Computed values

Q: What does r²SCAN give for Ag2InBi3 (Amm2)?
A: The atomic volume is 26.6 Å3/atom.